## Ag2Rh2La3Si4 [No. 71]
DFT-r2SCAN results
colour parameter L*: 72
redness (a*): -1
yellowness (b*): 1
chroma in the CIE L*a*b* colour space: 2

## C18H20N4O8 [No. 2]
r²SCAN+rVV10 shifted to the HSE06 gap results
direct absorption edge (α = 1 μm⁻¹): 3.72 eV
calculated E_onset − E_g: 0.52 eV
direct absorption edge (α = 10 μm⁻¹): 4.01 eV
direct-transition absorption coefficient α(589 nm): 0.00 per μm
photovoltaic efficiency limit of a 0.5 μm film from direct optical transitions: 1.1 %

## Sc2Sb [No. 129]
DFT-r2SCAN results
ρλ product along the least favorable axis: 56.9 ×10⁻¹⁶ Ω m²
current spin polarisation P: 7 %

## AuPt5Si [No. 123]
DFT-r2SCAN results
remark: metallic, and in good metals electrons carry most of the heat
Pugh's ratio B/G: 3.93
longitudinal elastic wave velocity (v_l): 4.10 km/s
transverse elastic wave velocity v_t: 1.79 km/s
average sound velocity: 2.02 km/s
T_Debye: 240 K
amorphous limit of the lattice thermal conductivity: 0.68 W m-1 K-1

## CuPdNb [No. 187]
DFT-r2SCAN results
atomic volume: 14.7 Å3/atom

## Ag3Dy2CsTe5 [No. 63]
r²SCAN+rVV10 results
incompressibility: 39 GPa

## ZrTiSnC [P63mc]
DFT-r2SCAN results
mean Bader basin volume V_Bader of Zr: 14.0 Å³
mean Bader basin volume V_Bader of Ti: 10.1 Å³
mean Bader basin volume V_Bader of Sn: 27.4 Å³
mean Bader basin volume V_Bader of C: 14.4 Å³

## Mn2Ni3Li5O10 [No. 2]
r²SCAN+U results
hole effective mass m_h* at 10° from [010]: 3.4 m_e
m*_h (6° off [10−1]): 7.5 m_e
hole effective mass at 23° from the a* axis: 8.8 m_e